First-principles data

formula; space group; system; functional; CBM depth below vacuum [eV]
In5N2PAs2; Imm2; (100) surface, 3.9 Å film; r²SCAN; 3.8